First-principles data

## tetragonal In2Zr (I41/amd)
GGA-PBEsol results
atomic volume: 21.6 Å^3/atom

## TlInSn2Bi2 (Pm)
GGA-PBEsol results
atomic volume: 28.3 Å^3/atom

## rhombohedral ordered SnHgSe0.5Te1.5 (R-3m)
PET-OMAD-S (machine-learned potential) results
atomic volume: 27.6 Å^3/atom

## orthorhombic Ir3RuO8 (Immm)
vdW-DF results
atomic volume: 11.2 Å^3/atom

## V3Co7 (C2/m), +0.5% biaxial strain in the (100) plane
GGA-PBEsol results
atomic volume: 10.7 Å^3/atom

## tetragonal CuPt4CoW2 (P4/mmm)
SevenNet-0 (machine-learned potential) results
atomic volume: 14.8 Å^3/atom

## cubic Ga4LaCa (F-43m)
GGA-PBEsol results
atomic volume: 20.5 Å^3/atom

## rhombohedral Ni3Co3W2 (R32), +1.5% isotropic strain within the (0001) plane
MACE-MPA-0 (machine-learned potential) results
atomic volume: 12.2 Å^3/atom